crystal; case; theory; remark; C_Q(¹⁷O) [MHz]
amorphous In-Ga oxide (In:Ga = 2:1); "O atom (bonded to 4 In; 3.65 Å from the defect) at an O vacancy (charge 0; the missing O was bonded to 3 In and 1 Ga; nearest metals In at 2.0 Å, In at 2.1 Å, In at 2.1 Å, Ga at 2.3 Å and Ga at 4.0 Å)"; HSE06 on r²SCAN geometries; "such values missed their lab check; a learned potential made the glass; it may ionize in a larger cell"; -2.01